Computed values

calcium neodymium telluride CaNd2Te4 (space group I-42d, #122); r²SCAN+rVV10; lattice contribution to the thermal conductivity along a at 300 K (Boltzmann transport, r2SCAN functional): 0.82 W m-1 K-1; b-axis lattice thermal conductivity at 300 K from the Boltzmann transport equation with r2SCAN: 0.82 W m-1 K-1; lattice thermal conductivity κL in the c direction at 300 K from the phonon BTE with the r2SCAN functional: 0.83 W m-1 K-1; MFP below which phonons contribute 50% of κ_lat at 300 K (r²SCAN, BTE): 8.1 nm; lattice contribution to the thermal conductivity at 300 K (directional average, single isotope per element, r2SCAN + BTE): 0.83 W m-1 K-1; 4ph share of heat-carrying phonon scattering at T = 300 K in vdW-corrected r2SCAN: 11 %
Ni2(SeO3)F2 (space group Pnma); r²SCAN+U; largest atomic magnetic moment: 1.73 μB; saturation magnetization: 0.00 T; energetic preference for ferromagnetism over the lowest-lying alternative ordering: -10 meV per magnetic atom
Ti4N5 (space group Cmcm); r2SCAN; mass per unit volume: 4.94 g/cm³; atomisation energy per atom: 6.45 eV per atom; total density of states (TDOS) at EF: 0.24 per eV per atom
Th3PoO8 (space group Pm-3m); HSE06; formation energy per atom: -3.21 eV per atom
SrCuPF (space group P4/nmm, #129); r2SCAN; net spin moment: 0.00 Bohr magnetons per atom
rubidium yttrium rhenium nitride Rb2YReN4 (space group Pc, #7); r2SCAN; calculated Eg: 2.61 eV
(100) MgB2C surface (space group Amm2, #38); r2SCAN; workfunction: 3.12 eV
Na2S3 (space group C2/c), gap: HSE06, wavelength: 589, thickness: 500; r²SCAN+rVV10 with independent particles and HSE06's gap, at long wavelengths; index of refraction n(λ → ∞) at the independent-particle level: 2.09; IPA birefringence Δn(0) in the static limit: 0.575
(11-20) LaY3Rh3PtSbTe3 surface (space group R3m, #160); r²SCAN+rVV10; ionisation energy: 3.44 eV
cesium magnesium hydride CsMgH3 (space group P63/mmc, #194); r²SCANh; calculated minimum direct band gap: 4.47 eV; mass per unit volume: 2.89 g/cm³
silver indium selenide Ag2In4Se7 (space group C2, #5); r²SCAN+rVV10; shear modulus of elasticity: 13 GPa; E: 35 GPa
Lu2Y (space group P6/mmm), start: r²SCAN; G₀W₀@r²SCAN; excited-electron lifetime at 2 eV from one-shot GW: 3.3 fs; electron IMFP at 2 eV (G0W0): 0.9 nm; G0W0 quasiparticle lifetime of holes 2 eV below the Fermi level: 1.6 fs; inelastic mean free path (IMFP) of 2 eV holes from G₀W₀: 0.7 nm; electron IMFP at 5 eV (G0W0): 0.4 nm
gold silicide Au5Si3 (space group Cmmm, #65); r²SCAN, from the Fermi surface; ⟨ħω_p⟩: 3.79 eV
HgZnSeS (space group I212121), bands: r2scan, direction: fastest, kelvin: 300, field: 100, length: 50; Monte Carlo on r²SCAN's valleys; electron peak velocity v_peak: 2.10 10⁷ cm/s; field required for 90% of maximum electron velocity: 17 kV/cm; average electron velocity over the first 50 nm at 100 kV/cm: 4.22 10⁷ cm/s; MC-simulated electron mobility μn along the applied field: 1300 cm²/(V s)
barium aluminum niobate (Ba2AlNbO6) (space group Fm-3m, #225); r2SCAN; B0: 175 GPa
LiScTi2O6 (space group R-3); PBE0; V/N: 11.6 Å³ per atom